crystal & space group & system & theory & result \\
\hline
AgY$_{2}$Mg & Fm$\bar{3}$m & substitutional Au on the Ag site (Au$_{\mathrm{Ag}}$), site fraction 1/8 & BEEF-vdW & density of states within about 0.4 eV of the Fermi level 1.079 states/eV per atom \\
V$_{2}$Mo$_{2}$S$_{7}$Se & P1 & substitutional Sb on the S site (Sb$_{\mathrm{S}}$) (site 1 of 7), site fraction 1/14 & rVV10 & density of states within about 0.4 eV of the Fermi level 0.586 states/eV per atom \\
Mo2CoNi3Si6 & Pm & - & WC & density of states within about 0.4 eV of the Fermi level 0.519 states/eV per atom \\
TiHf$_{2}$N$_{2}$ & C2/m & substitutional C on the N site (C$_{\mathrm{N}}$) (next to 5 Hf and 1 Ti), site fraction 1/12 & DFT-PBEsol & density of states within about 0.4 eV of the Fermi level 0.453 states/eV per atom \\
AgIrBa$_{2}$N & P4/mmm & neutral vacant Ir site (Va$_{\mathrm{Ir}}$), 30-atom supercell & optB88-vdW & density of states within about 0.4 eV of the Fermi level 0.481 states/eV per atom \\
Zn$_{2}$Ni$_{3}$Y & Cmmm & neutral Y self-interstitial (Y$_{\mathrm{i}}$), 36-atom supercell & DFT (LDA) & density of states within about 0.4 eV of the Fermi level 0.659 states/eV per atom \\
Zn$_{2}$Ni$_{4}$La & I4/mmm & - & DFT (LDA) & density of states within about 0.4 eV of the Fermi level 0.907 states/eV per atom \\
HfY$_{2}$CaAs$_{4}$ & P2/m & substitutional Bi on the Ca site (Bi$_{\mathrm{Ca}}$), site fraction 1/4 & mBEEF & density of states within about 0.4 eV of the Fermi level 0.128 states/eV per atom \\
famatinite-type Cu$_{3}$AsSe$_{4}$ & - & substitutional Bi on the Se site (Bi$_{\mathrm{Se}}$), site fraction 1/16 & DFT-r2SCAN & density of states within about 0.4 eV of the Fermi level 0.368 states/eV per atom \\
Zn$_{4}$Ca$_{3}$ & C2/m & substitutional In on the Zn site (In$_{\mathrm{Zn}}$) (8-fold site), site fraction 1/20 & SG4 & density of states within about 0.4 eV of the Fermi level 0.672 states/eV per atom \\
Hf$_{5}$YN$_{6}$ & C2/m & neutral vacant Hf site (Va$_{\mathrm{Hf}}$) (site 2 of 3), 36-atom supercell & DFT-HSE06 & density of states within about 0.4 eV of the Fermi level 0.188 states/eV per atom \\
NiSiP$_{2}$ & P$\bar{4}$m2 & neutral Si-on-P antisite defect (Si$_{\mathrm{P}}$), 32-atom supercell & DFT-PBEsol & density of states within about 0.4 eV of the Fermi level 0.387 states/eV per atom \\
CoRhTi$_{4}$ & P4/mmm & neutral vacant Rh site (Va$_{\mathrm{Rh}}$), 24-atom supercell & DFT (LDA) & density of states within about 0.4 eV of the Fermi level 0.942 states/eV per atom; largest spin moment on one atom 0.000 μB \\
AlZnMg$_{6}$ & C2/m & - & DFT-PBEsol & density of states within about 0.4 eV of the Fermi level 0.388 states/eV per atom \\
Pd6Ag2Ge & P-62m & neutral Ag-on-Pd antisite (13-fold site), 27-atom cell & DFT-PBEsol & density of states within about 0.4 eV of the Fermi level 0.493 states/eV per atom \\
Li$_{6}$Co$_{4}$Ti$_{5}$Hf & Amm2 & - & OFR2 & density of states within about 0.4 eV of the Fermi level 0.759 states/eV per atom \\
Ti3IrCo2 & P4/mmm & neutral Ti vacancy (13-fold site), 24-atom cell & DFT-PBEsol & density of states within about 0.4 eV of the Fermi level 0.957 states/eV per atom; spin polarisation near the Fermi level 10.52 %; largest spin moment on one atom 0.880 μB \\
güggenite (Cu$_{2}$MgO$_{3}$) & - & - & DFT-PBEsol & density of states within about 0.4 eV of the Fermi level 0.373 states/eV per atom \\
Cu$_{2}$AgI$_{4}$ & I$\bar{4}$ & neutral Cu-on-Ag antisite defect (Cu$_{\mathrm{Ag}}$), 35-atom supercell & DFT-HSE06 & density of states within about 0.4 eV of the Fermi level 0.612 states/eV per atom \\
Rh$_{4}$Zr$_{3}$Mg & R$\bar{3}$m & neutral vacant Mg site (Va$_{\mathrm{Mg}}$), 32-atom supercell & r2SCAN+SOC & density of states within about 0.4 eV of the Fermi level 0.670 states/eV per atom \\
AgPt$_{6}$Hf & P4/mmm & neutral vacant Pt site (Va$_{\mathrm{Pt}}$) (next to 4 Ag and 8 Pt), 32-atom supercell & DFT-r2SCAN & density of states within about 0.4 eV of the Fermi level 0.750 states/eV per atom \\
AlZn$_{5}$Sr$_{6}$ & P2/m & substitutional Pb on the Al site (Pb$_{\mathrm{Al}}$), site fraction 1/4 & DFT-r2SCAN & density of states within about 0.4 eV of the Fermi level 0.647 states/eV per atom \\
SnSc$_{4}$Se$_{2}$S & Imma & - & DFT-HSE06 & density of states within about 0.4 eV of the Fermi level 0.350 states/eV per atom; energy of mixing from Sc4SnSe3 and Sc4SnS3 in the Cmmm structure 19.47 meV/atom \\
W$_{2}$Ta & P6$_{3}$/mmc & - & DFT-r2SCAN & density of states within about 0.4 eV of the Fermi level 0.733 states/eV per atom \\